We ran HSE06-D3(BJ)//r2SCAN+rVV10 on the reaction Zr(tfac)3* + Htfac(g) → Zr(tfac)4* + H* (on O) (tfac = trifluoroacetylacetonate) at a top Zr atom (originally bonded to 6 O) on clean (-111) facet of m-ZrO2 (1.33 nm² cell) (remark: not checked against measurements; a state may be metastable; crowded by its periodic images) and found that its ΔE_uptake of the ligand is -1.57 eV.
When the reaction Ga(NMe2)* + F* + Ga(NMe2)3(g) → Ga(NMe2)2* + GaF(NMe2)2(g) at a top Ga atom (originally bonded to 6 F) on GaF3(01-12) (6-fold coordinated site) (2.01 nm² cell) is calculated with ωB97M-V//r2SCAN+rVV10 (remark: not checked against measurements; a state may be metastable), the ΔE_uptake of the ligand is -0.35 eV.